According to HISS, an O vacancy near the interface of amorphous SiO2 on amorphous InGaZnO4 (2.2 Å into the amorphous InGaZnO4 from interface 2) (remark: one site in one model; the glass itself may hold the carrier; the defect moves or rebonds away from this site; an unsure charge correction; a lower structure may be missing; the same calculation in HSE06 missed its lab check) has a +2/0 CTL referenced to the VBM of amorphous InGaZnO₄ of 3.36 eV.
At the TASK level, Sn_Ga + H near the interface of amorphous Al₂O₃ on amorphous InGaZnO₄ (0.6 Å into the a-InGaZnO₄ from interface 1) (remark: one site in one model; the glass itself may hold the carrier; includes a wider rearrangement of the stack; the same calculation in HSE06 missed its lab check) shows a +2/0 CTL referenced to the VBM of amorphous InGaZnO₄ of 1.83 eV.